Simulation summary

PBE gives GaAl2Sb2As in Imm2 a density of 4.394 g/cm³, a mean distance to the nearest neighbour of 2.560 Å, a lattice constant a of 4.297 Å, a lattice constant b of 12.85 Å, a lattice constant c of 6.049 Å and a mean distance from the Sb site to its 4 nearest neighbours of 2.680 Å.

PET-MAD-S 1.6 (machine-learned potential) predicts that YAl3N4 in Cmmm has a volume of 9.9 Å³ per atom.

rev-vdW-DF2 gives MoVS4 in P-6m2 (+1% equibiaxial strain in (0001)) a volume of 17.7 Å³ per atom.

SevenNet-0 (machine-learned potential) predicts that BaSrHf2O6 in Fm-3m has a volume of 14.5 Å³ per atom.